Relaxed structures from a DFT study of interstitial H near the interface of monoclinic ZrO2(001) on amorphous SiO2

They can include metastable forms and reference structures, such as a clean host or a free molecule. Learned potentials proposed many of the starting structures, and made any amorphous part.

A periodic cell (HO356Si78Zr100, charge +1), relaxed in HSE06:
535
Lattice="11.6852 11.6515 0 -11.4247 11.6515 0 0 0 26.6745" pbc="T T T"
O -0.944 1.848 0.148
O 0.55 4.125 0.093
O 2.9 8.715 0.132
O -3.529 8.907 0.125
O 8.025 8.909 0.123
O -8.059 11.428 0.109
O 3.493 11.427 0.11
O 0.682 15.777 0.093
O 3.029 20.366 0.128
O 1.19 6.815 0.242
O -0.814 13.501 0.154
O 1.32 18.466 0.239
O -5.183 15.838 0.359
O 6.369 15.84 0.355
O 0.604 9.39 0.537
O -8.611 13.958 0.545
O 2.941 13.957 0.547
O 0.733 21.041 0.531
O -1.817 5.357 0.561
O -1.688 17.006 0.56
Zr -5.787 11.495 0.674
Zr 5.764 11.493 0.673
O -3.901 11.934 0.655
O 7.65 11.933 0.653
O -6.084 7.093 0.825
O 5.472 7.092 0.821
Zr 3.552 6.831 1.016
Zr -1.462 9.082 1.006
Zr 3.68 18.484 1.015
Zr -1.331 20.735 1.001
Zr 0.814 2.257 1.27
Zr -3.715 4.522 1.281
Zr 0.944 13.908 1.275
Zr -3.581 16.171 1.285
Zr -2.22 12.448 1.442
Zr 9.333 12.449 1.434
Zr -6.637 14.871 1.426
Zr 4.917 14.874 1.425
Zr 0.145 5.642 1.618
Zr -9.112 10.191 1.581
Zr 2.441 10.192 1.585
Zr 0.275 17.294 1.617
Zr -4.681 8.059 1.693
Zr 6.875 8.058 1.691
O 3.682 4.932 1.81
O -10.203 11.98 1.821
O 1.351 11.98 1.828
O 3.81 16.584 1.808
O -5.631 9.823 1.916
O 5.921 9.819 1.913
O -3.028 14.364 1.863
O 8.523 14.365 1.854
O -0.81 7.424 2.056
O -0.682 19.074 2.052
O -1.347 10.794 2.448
O 10.204 10.795 2.436
O -5.912 13.13 2.398
O 5.642 13.132 2.397
O -3.752 6.226 2.493
O -3.622 17.876 2.493
O 0.92 3.824 2.583
O -8.239 8.457 2.612
O 3.314 8.455 2.614
O 1.049 15.476 2.585
O 8.704 8.736 2.748
O -0.626 1.764 2.785
O 1.744 6.327 2.84
O -2.85 8.738 2.752
O -7.653 11.055 2.825
O 3.902 11.055 2.823
O -0.494 13.413 2.792
O 1.874 17.98 2.836
O -5.051 15.698 2.877
O 6.501 15.7 2.873
O -1.136 5.171 3.265
O 1.262 9.827 3.306
O -3.225 12.218 3.321
O 8.331 12.221 3.317
O -7.863 14.527 3.265
O 3.691 14.528 3.267
O -1.008 16.819 3.263
O 1.391 21.479 3.297
O -5.613 7.658 3.529
O 5.941 7.655 3.527
Zr 2.662 4.657 3.74
Zr -1.971 7.038 3.749
Zr -11.195 11.663 3.697
Zr 0.36 11.661 3.705
Zr -4.209 13.969 3.738
Zr 7.344 13.971 3.732
Zr 2.791 16.312 3.74
Zr -1.839 18.69 3.748
Zr -6.663 9.439 3.785
Zr 4.891 9.436 3.781
Zr -2.804 10.399 4.129
Zr 8.749 10.4 4.118
Zr -7.414 12.723 4.054
Zr 4.14 12.724 4.052
Zr -0.601 3.394 4.189
Zr -5.178 5.752 4.199
Zr 1.795 8.013 4.161
Zr -0.472 15.046 4.192
Zr -5.045 17.402 4.199
Zr 1.926 19.668 4.158
O 4.377 5.426 4.525
O -4.822 10.112 4.508
O 6.728 10.114 4.5
O -9.461 12.442 4.458
O 2.093 12.442 4.461
O 4.505 17.082 4.523
O -2.613 3.063 4.553
O -0.221 7.612 4.619
O -2.481 14.703 4.566
O -0.09 19.264 4.612
O 1.31 3.675 5.144
O -0.924 10.651 5.1
O 10.625 10.657 5.077
O -5.524 12.991 5.072
O 6.029 12.992 5.067
O 1.439 15.326 5.144
O -3.279 5.992 5.153
O -7.887 8.331 5.197
O 3.668 8.329 5.198
O -3.148 17.64 5.152
O -0.293 1.481 5.385
O -2.501 8.451 5.418
O -7.11 10.807 5.394
O 4.439 10.805 5.39
O -0.163 13.129 5.396
O -4.742 15.456 5.439
O 6.81 15.459 5.433
O -2.371 20.101 5.415
O 2.107 6.121 5.454
O 2.235 17.775 5.451
O -7.799 13.732 5.939
O 3.753 13.729 5.941
O 1.51 20.715 5.948
O -0.972 4.438 5.995
O 1.38 9.057 5.958
O -3.196 11.422 5.961
O 8.354 11.415 5.955
O -0.843 16.092 5.993
O -5.546 6.665 6.089
O 6.009 6.663 6.088
Zr 1.616 1.748 6.33
Zr -5.203 11.053 6.34
Zr 6.35 11.052 6.331
Zr 1.745 13.401 6.334
Zr -2.999 4.09 6.387
Zr 3.974 6.405 6.417
Zr -0.601 8.686 6.392
Zr -2.866 15.738 6.396
Zr 4.099 18.065 6.419
Zr -0.47 20.34 6.388
Zr 10.115 12.077 6.738
Zr -6.063 14.425 6.747
Zr 5.488 14.431 6.742
Zr 0.784 5.104 6.816
Zr -3.792 7.415 6.819
Zr -8.415 9.738 6.78
Zr 3.141 9.737 6.776
Zr -1.435 12.071 6.756
Zr 0.912 16.762 6.815
Zr -3.657 19.062 6.818
O 6.794 9.204 7.149
O -9.376 11.545 7.092
O 2.169 11.536 7.093
O 4.423 4.577 7.195
O -4.755 9.208 7.159
O -2.338 13.919 7.217
O 9.194 13.918 7.185
O 4.549 16.233 7.189
O -0.129 6.914 7.29
O -0.001 18.569 7.287
O -0.583 10.366 7.72
O -5.171 12.723 7.699
O 6.378 12.726 7.691
O -0.467 22.029 7.676
O 1.659 3.398 7.756
O -2.916 5.721 7.809
O -7.522 8.038 7.808
O 4.029 8.035 7.808
O 1.78 15.052 7.754
O -2.798 17.37 7.805
O 0.123 1.295 8
O -6.706 10.601 7.984
O 4.847 10.604 7.974
O 0.257 12.939 8.014
O -4.322 15.297 8.042
O 7.23 15.31 8.038
O 2.489 5.964 8.084
O -2.105 8.262 8.083
O 2.614 17.616 8.081
O -1.977 19.91 8.085
O 2.146 21.029 8.54
O 2.024 9.375 8.552
O -2.543 11.721 8.556
O 9.013 11.743 8.553
O -7.119 14.103 8.578
O 4.436 14.111 8.574
O -0.32 4.745 8.663
O -4.838 7.096 8.726
O 6.71 7.096 8.727
O -0.208 16.395 8.656
Zr -10.45 11.208 8.927
Zr 1.117 11.199 8.931
Zr 8.119 13.551 8.947
Zr 3.353 4.24 9.018
Zr -5.827 8.885 8.991
Zr 5.731 8.889 8.985
Zr -3.44 13.535 8.957
Zr 3.484 15.905 9.015
Zr -1.252 6.557 9.1
Zr -1.106 18.231 9.12
Zr -6.69 12.261 9.321
Zr 4.886 12.267 9.302
Zr 0.163 2.922 9.415
Zr -2.09 9.918 9.406
Zr 9.453 9.932 9.386
Zr 0.284 14.591 9.409
Zr -4.399 5.256 9.466
Zr 2.543 7.614 9.471
Zr -4.268 16.908 9.459
Zr 2.641 19.28 9.484
O -8.691 11.89 9.721
O 2.868 11.914 9.699
O -4.073 9.592 9.803
O 7.461 9.611 9.782
O -1.834 2.45 9.936
O -6.275 16.581 9.92
O 5.279 16.587 9.916
O 0.545 7.155 9.977
O -1.697 14.026 10.001
O 0.668 18.814 9.968
O -0.098 21.878 10.235
O -0.208 10.239 10.329
O -4.801 12.506 10.298
O 6.761 12.519 10.292
O 2.145 14.869 10.342
O 2.027 3.203 10.351
O -2.547 5.426 10.443
O -7.115 7.812 10.429
O 4.437 7.815 10.431
O -2.413 17.066 10.429
O 0.478 0.992 10.606
O -6.344 10.298 10.573
O 5.193 10.313 10.56
O 0.616 12.67 10.61
O -4.019 14.966 10.571
O 7.54 14.976 10.578
O 2.869 5.633 10.672
O 2.997 17.29 10.676
O -1.75 7.95 10.765
O -1.645 19.612 10.797
O 2.108 8.923 11.146
O -7.077 13.288 11.109
O 4.487 13.296 11.094
O 2.25 20.573 11.146
O -2.525 11.118 11.165
O 9.033 11.052 11.181
O -0.216 3.909 11.299
O -0.102 15.576 11.29
Zr -2.262 3.66 11.639
O -4.809 6.221 11.589
Zr -9.089 12.856 11.586
Zr 2.509 12.881 11.551
Zr -2.156 15.346 11.635
O -4.671 17.844 11.593
Zr 4.757 5.963 11.677
Zr 0.146 8.268 11.69
Zr -4.431 10.554 11.665
Zr 7.121 10.554 11.657
Zr 4.871 17.629 11.675
Zr -0.774 11.797 11.828
Zr -5.259 13.879 11.825
Zr 6.311 13.89 11.829
Zr 0.239 19.969 11.763
Zr -7.688 9.541 11.934
Zr 3.87 9.558 11.93
Zr 10.83 11.629 11.886
Zr 1.577 4.615 12.067
Zr 1.687 16.291 12.069
O 7.586 8.854 12.441
O -8.491 11.232 12.39
O 3.004 11.234 12.371
Zr -3.085 7.09 12.453
O -3.847 8.886 12.464
O -6.398 15.523 12.546
O 5.166 15.541 12.538
Zr -2.957 18.771 12.478
O 1.475 6.932 12.583
O 1.602 18.58 12.606
O -0.743 9.886 12.744
O -0.351 21.565 12.735
O 2.567 2.908 12.907
O -4.175 12.36 12.934
O 7.369 12.354 12.928
O -1.745 13.338 12.915
O 9.821 13.301 12.886
O 2.694 14.566 12.895
O -7.546 7.779 13.044
O 3.997 7.807 13.047
O -2.109 5.016 13.121
O -6.041 10.605 13.138
O 5.473 10.632 13.123
O -3.773 14.77 13.087
O 7.815 14.755 13.086
O 0.718 12.198 13.225
O -10.736 12.265 13.213
O -2.001 16.639 13.153
O 3.31 5.463 13.306
O -0.967 7.157 13.251
O 3.432 17.099 13.314
O -0.858 18.772 13.252
H -1.276 9.714 13.525
Si 2.724 6.946 13.611
O 4.929 13.282 13.631
Si -7.397 14.755 13.596
Si 4.153 14.791 13.586
Si 2.855 18.591 13.625
O 0.482 4.849 13.671
O -6.63 13.25 13.653
Si -3.164 13.408 13.719
Si 8.418 13.376 13.703
O 0.595 16.479 13.678
Si -0.87 5.645 13.979
Si -0.755 17.28 13.993
O 1.491 9.839 14.287
Si -6.37 11.703 14.284
Si 5.167 11.739 14.263
O 1.719 21.524 14.305
O -3.41 6.984 14.437
Si -10.732 11.337 14.526
O -3.267 18.674 14.455
Si 0.766 11.313 14.557
O 3.874 11.231 15.047
O 2.271 7.448 15.085
O -0.737 11.002 15.136
O -7.616 11.143 15.102
O 10.875 11.069 15.119
O -7.485 15.216 15.095
O 4.065 15.217 15.096
O 2.427 19.109 15.1
O 8.313 13.343 15.324
O -3.243 13.376 15.339
O -5.278 11.906 15.444
O 6.24 11.91 15.441
O -1.045 5.413 15.573
Si 1.628 8.846 15.587
O -0.916 17.06 15.591
Si 1.759 20.507 15.584
O -2.439 9.091 15.653
O 9.072 9.164 15.684
O -9.914 12.003 15.774
O 1.574 11.97 15.803
Si -3.234 7.669 15.873
Si -3.094 19.372 15.887
O 0.226 20.376 16.056
Si -0.962 21.495 16.109
O 0.125 8.736 16.154
Si -1.103 9.803 16.186
Si -8.63 11.184 16.341
Si 2.915 11.204 16.324
Si -4.545 13.045 16.308
Si 7.009 13.039 16.292
O -4.672 7.918 16.533
O 6.878 7.91 16.544
O -5.453 14.382 16.537
O 6.116 14.389 16.518
O 2.56 9.646 16.647
Si -6.845 15.237 16.565
Si 4.726 15.245 16.557
O -9.044 9.646 16.7
O 4.734 5.15 16.909
O 4.883 16.811 16.896
Si -1.191 5.835 17.128
O -2.433 6.865 17.053
Si -1.053 17.519 17.134
O -2.279 18.565 17.056
O -7.958 14.585 17.524
O 3.619 14.597 17.529
O 0.175 6.551 17.609
O -1.279 10.406 17.642
O 10.357 10.425 17.594
O -8.007 11.939 17.61
O 3.536 11.954 17.591
O 0.319 18.226 17.613
O -6.902 7.737 17.718
O 4.64 7.73 17.717
O 7.337 12.401 17.737
O -4.208 12.407 17.751
Si -5.402 8.362 17.889
Si 6.138 8.361 17.888
Si 4.217 6.191 18.043
O -5.171 9.951 17.992
O 6.346 9.954 17.982
Si 4.358 17.847 18.032
O -1.423 4.669 18.267
O 2.636 6.098 18.277
O -1.291 16.351 18.274
O 2.778 17.742 18.262
Si -8.368 13.308 18.408
Si 3.2 13.32 18.406
O 1.488 1.641 18.75
Si -4.49 11.178 18.8
Si 7.07 11.163 18.778
O 1.631 13.314 18.752
Si 1.179 6.433 18.864
Si 1.327 18.091 18.861
Si -1.447 10.723 19.208
Si 10.131 10.703 19.155
O -4.853 7.737 19.292
O 6.685 7.747 19.297
O 5 5.721 19.369
O 8.524 10.79 19.409
O 5.136 17.37 19.36
O -3.047 10.835 19.478
O -0.639 12.077 19.528
O 10.902 12.064 19.539
O 1.221 7.816 19.679
O -7.449 13.381 19.716
O 4.127 13.365 19.706
O 1.394 19.463 19.689
Si -0.756 4.398 19.755
O 0.616 5.261 19.823
Si -0.62 16.067 19.756
O 0.758 16.919 19.82
Si 0.376 1.464 19.919
O -5.58 11.51 19.939
O 6.009 11.506 19.946
Si 0.517 13.131 19.919
O -0.611 21.168 20.028
O -0.388 2.867 20.059
O -0.759 9.539 20.073
O -0.253 14.531 20.056
Si -5.374 6.475 20.157
Si 6.176 6.481 20.161
O -4.142 5.48 20.398
O -4.011 17.143 20.398
O -9.739 10.208 20.522
O 1.811 10.203 20.52
Si 0.693 9.02 20.588
Si 0.834 20.67 20.576
Si 4.965 12.45 20.731
Si -6.608 12.463 20.735
O -1.73 4.839 20.971
O -1.596 16.5 20.975
O -10.251 12.638 21.268
O 1.314 12.639 21.262
Si -3.188 5.013 21.613
O -6.038 6.872 21.589
O 5.516 6.876 21.596
Si -9.349 11.325 21.645
Si 2.213 11.322 21.639
O 3.815 11.642 21.58
O -7.748 11.655 21.594
O -5.621 13.423 21.564
O 5.934 13.418 21.57
Si -3.057 16.671 21.611
O 0.557 8.571 22.142
O -6.16 15.913 22.1
O 5.395 15.909 22.099
O 0.68 20.228 22.132
O 7.901 15.25 22.202
O -3.654 15.254 22.196
Si -5.163 14.685 22.439
Si 6.391 14.681 22.442
Si 5.09 5.762 22.69
Si 5.221 17.411 22.686
O -3.196 6.19 22.753
O -3.068 17.844 22.755
O -9.807 10.691 23.087
O 1.754 10.692 23.083
O 3.599 5.883 23.239
O 3.731 17.533 23.237
Si 0.781 9.427 23.497
Si 0.905 21.075 23.491
O -5.48 5.911 23.96
O -5.347 14.143 23.963
O 6.206 14.142 23.967
O -5.351 17.564 23.965
Si -4.065 6.651 24.059
O -0.64 9.926 24.057
Si -3.937 18.305 24.06
O -0.518 21.57 24.053
O -4.309 8.226 24.315
O 7.244 8.228 24.315
O -1.19 12.362 24.446
O 10.369 12.36 24.439
O -0.207 3.006 24.52
O 1.74 4.699 24.46
O -0.074 14.656 24.522
O 1.87 16.354 24.459
O -3.15 10.481 24.572
O 8.4 10.486 24.569
Si 3.249 5.198 24.671
O 1.368 8.496 24.681
O -7.865 13.11 24.679
O 3.685 13.109 24.68
Si 3.38 16.851 24.67
O 1.493 20.143 24.675
O -0.728 5.535 24.854
Si -1.631 10.863 24.897
Si 9.921 10.863 24.891
O -0.6 17.184 24.854
Si -6.585 14.103 24.98
Si 4.966 14.103 24.982
O -7.239 15.57 25.035
O 4.313 15.57 25.035
Si 0.355 4.386 25.158
Si 0.486 16.037 25.159
Si -0.347 1.627 25.303
Si -0.218 13.279 25.308
O -3.299 6.076 25.37
Si -4.161 9.476 25.354
Si 7.391 9.479 25.353
O -3.171 17.728 25.371
O 3.465 6.226 25.844
O -5.491 10.274 25.778
O 6.06 10.275 25.777
O -10.269 12.738 25.758
O 1.283 12.734 25.762
O 3.598 17.88 25.842
Si -1.764 6.256 25.859
Si -1.636 17.905 25.858
O -1.319 7.767 26.105
Si -8.634 12.759 26.066
Si 2.918 12.758 26.068
O -1.191 19.417 26.102
Si 1.403 8.296 26.281
Si 1.531 19.947 26.275
O -6.154 13.506 26.443
O 5.397 13.506 26.444
O -1.495 10.849 26.518
O 10.057 10.849 26.512
